{"compound": "orthorhombic Ba3LaPb2", "space_group": "Immm", "method": "PBEsol", "frequency of the lowest Γ-point optical mode (negative values denote imaginary frequencies) [1/cm]": 31.85}
{"compound": "trigonal ordered Si0.5Ge0.5", "space_group": "P3m1", "system": "uniaxial strain ε = +2.4% along [11-20]", "method": "Tersoff (force field)", "frequency of the lowest Γ-point optical mode (negative values denote imaginary frequencies) [1/cm]": 76.92}
{"compound": "Tl3AsS3", "space_group": "R3m", "system": "-2% biaxial strain in the (11-20) plane", "method": "PBEsol", "frequency of the lowest Γ-point optical mode (negative values denote imaginary frequencies) [1/cm]": 26.43}
{"compound": "WZ indium(III) arsenide", "method": "PET-OMAD-S (machine-learned potential)", "frequency of the lowest Γ-point optical mode (negative values denote imaginary frequencies) [1/cm]": 40.34}
{"compound": "ScGa2AlO6", "space_group": "R3", "method": "PBE", "frequency of the lowest Γ-point optical mode (negative values denote imaginary frequencies) [1/cm]": 172.1}
{"compound": "InGa3O6", "space_group": "R3", "system": "-1.2% uniaxial strain along [0001]", "method": "PET-OMAD-S (machine-learned potential)", "frequency of the lowest Γ-point optical mode (negative values denote imaginary frequencies) [1/cm]": 139.9}
{"compound": "tetragonal PbFeO2", "space_group": "P4/mmm", "method": "PBEsol", "frequency of the lowest Γ-point optical mode (negative values denote imaginary frequencies) [1/cm]": -262.8}
{"compound": "rhombohedral ordered Cd0.5Hg0.5S0.5Te0.5", "space_group": "R3m", "method": "PBE", "frequency of the lowest Γ-point optical mode (negative values denote imaginary frequencies) [1/cm]": 22.90}
{"compound": "hexagonal VNbCN", "space_group": "P-6m2", "method": "PBEsol", "frequency of the lowest Γ-point optical mode (negative values denote imaginary frequencies) [1/cm]": 241.6}
{"compound": "rhombohedral Sn3S2Se4", "space_group": "R3", "system": "at a pressure of 0.5 GPa", "method": "PBE+D3(BJ)", "frequency of the lowest Γ-point optical mode (negative values denote imaginary frequencies) [1/cm]": 59.66}
{"compound": "double perovskite caesium silver indium bromide", "space_group": "Fm-3m", "method": "PET-MAD-S 1.6 (machine-learned potential)", "frequency of the lowest Γ-point optical mode (negative values denote imaginary frequencies) [1/cm]": -27.57}
{"compound": "tetragonal La2Mn3AuSi4", "space_group": "P-4m2", "method": "PET-OMat-S (machine-learned potential)", "frequency of the lowest Γ-point optical mode (negative values denote imaginary frequencies) [1/cm]": 81.43}
{"compound": "Mg2SnSiO6", "space_group": "R3", "method": "PBEsol", "frequency of the lowest Γ-point optical mode (negative values denote imaginary frequencies) [1/cm]": 195.4}
{"compound": "trigonal ordered Zn0.5Mg0.5GaGe", "space_group": "P3m1", "method": "PET-OMat-S (machine-learned potential)", "frequency of the lowest Γ-point optical mode (negative values denote imaginary frequencies) [1/cm]": 60.44}
{"compound": "orthorhombic InAu3O2", "space_group": "Pmma", "method": "MACE-MPA-0 (machine-learned potential)", "frequency of the lowest Γ-point optical mode (negative values denote imaginary frequencies) [1/cm]": -39.73}
{"compound": "rhombohedral Zn2HfGeO6", "space_group": "R3", "method": "PBEsol", "frequency of the lowest Γ-point optical mode (negative values denote imaginary frequencies) [1/cm]": 79.83}
{"compound": "tetragonal Th3Si2", "space_group": "P4/mbm", "system": "(100) in-plane biaxial strain of +2%", "method": "SevenNet-l3i5 (machine-learned potential)", "frequency of the lowest Γ-point optical mode (negative values denote imaginary frequencies) [1/cm]": 54.78}
{"compound": "GeBiSbTe4", "space_group": "I-4m2", "method": "PBE", "frequency of the lowest Γ-point optical mode (negative values denote imaginary frequencies) [1/cm]": -112.1}
{"compound": "tetragonal ordered In0.5Al0.5Sb", "space_group": "I-42d", "system": "(001) in-plane biaxial strain of +3%", "method": "PBE+D4", "frequency of the lowest Γ-point optical mode (negative values denote imaginary frequencies) [1/cm]": 42.36}
{"compound": "rhombohedral Co3Cu3Sn2", "space_group": "R3m", "method": "PET-OMat-S (machine-learned potential)", "frequency of the lowest Γ-point optical mode (negative values denote imaginary frequencies) [1/cm]": 47.80}
{"compound": "tetragonal ordered Ba0.5Ca0.5HfO3", "space_group": "P4/mmm", "method": "PBEsol", "frequency of the lowest Γ-point optical mode (negative values denote imaginary frequencies) [1/cm]": -148.6}
{"compound": "trigonal ordered Ga1.5Al1.5NAs2", "space_group": "P3m1", "method": "MACE-MPA-0 (machine-learned potential)", "frequency of the lowest Γ-point optical mode (negative values denote imaginary frequencies) [1/cm]": 42.31}
{"compound": "orthorhombic ordered In0.5Ga0.5P0.5Sb0.5", "space_group": "Pmm2", "system": "(010) in-plane biaxial strain of +0.8%", "method": "PET-MAD-S 1.6 (machine-learned potential)", "frequency of the lowest Γ-point optical mode (negative values denote imaginary frequencies) [1/cm]": 65.48}
{"compound": "rhombohedral Ba4TlCdSn2", "space_group": "R-3m", "system": "in the Ba4HgCdSn2 lattice", "method": "SevenNet-0 (machine-learned potential)", "frequency of the lowest Γ-point optical mode (negative values denote imaginary frequencies) [1/cm]": 14.65}
{"compound": "R8 Ge", "space_group": "R-3", "method": "LDA", "frequency of the lowest Γ-point optical mode (negative values denote imaginary frequencies) [1/cm]": 64.06}
{"compound": "tetragonal BaPbHf2O6", "space_group": "P4/mmm", "method": "PBEsol", "frequency of the lowest Γ-point optical mode (negative values denote imaginary frequencies) [1/cm]": -75.03}
{"compound": "tetragonal TiIrAl2", "space_group": "I4/mmm", "method": "SevenNet-0 (machine-learned potential)", "remark": "doubtful", "frequency of the lowest Γ-point optical mode (negative values denote imaginary frequencies) [1/cm]": -75.93}
{"compound": "TiO2-II", "space_group": "Pbcn", "system": "+1% uniaxial strain along [001], other dimensions held", "method": "PBEsol", "frequency of the lowest Γ-point optical mode (negative values denote imaginary frequencies) [1/cm]": 137.9}
{"compound": "tetragonal LuNbO4 (lutetium orthoniobate)", "space_group": "P-4m2", "method": "PBEsol", "frequency of the lowest Γ-point optical mode (negative values denote imaginary frequencies) [1/cm]": -171.8, "mean electronic dielectric constant ε∞": 6.591}
{"compound": "trigonal Pb2HgS2Te", "space_group": "P3m1", "method": "r2SCAN", "frequency of the lowest Γ-point optical mode (negative values denote imaginary frequencies) [1/cm]": 28.04}
{"compound": "CdMg4S5", "space_group": "R3m", "method": "PET-OMAD-S (machine-learned potential)", "frequency of the lowest Γ-point optical mode (negative values denote imaginary frequencies) [1/cm]": 38.39}
{"compound": "2H-silver cobaltite", "system": "(0001) in-plane biaxial strain of +0.75%", "method": "PBEsol", "frequency of the lowest Γ-point optical mode (negative values denote imaginary frequencies) [1/cm]": 43.78}